Calculated properties

| formula | symmetry | system | theory | result |
|---|---|---|---|---|
| orthorhombic B4Fe2Rh3Sr2 | Fmmm, #69 | - | r²SCAN | formation energy -0.34 eV/atom |
| hexagonal Pd3Ru2Sb5 | P63/mmc, #194 | spin polarisation off | r²SCAN+rVV10 | ρ_calc 9.54 g cm⁻³; cohesion energy 4.37 eV/atom; total density of states (TDOS) at EF 0.45 per eV per atom |
| orthorhombic GaO12SbTi4 | Immm, #71 | - | r²SCANh | atomic volume 10.4 Å^3/atom |
| triclinic Al2Ni2O5 | P-1, #2 | - | r²SCAN+U | atomic volume 9.4 Å^3/atom |
| monoclinic MoN4W | Pc, #7 | spin polarisation off | r²SCAN | atomic volume 9.4 Å^3/atom |
| rhombohedral CaO3Si | R-3, #148 | (11-23) slab | r²SCAN | surface energy per unit area 0.42 J/m2 |
| rhombohedral F6PdZn | R-3, #148 | - | r²SCAN | magnetization M 0.00 μB/atom |
| Ti4Mn4N | R-3m | double counting: fixed, bands: r2scan, kelvin: 600 | r²SCAN+DMFT at 600 K with a fixed double counting | relative DMFT spectral weight of the magnetic ions at the poorer gap edge (taken as 0 for no gap or a gap set by a wide band) 0.00 % |